First-principles data

When colquiriite-type LiCaVF6 is calculated with PBE+U, the net magnetic moment μ is 0.22 Bohr magnetons per atom.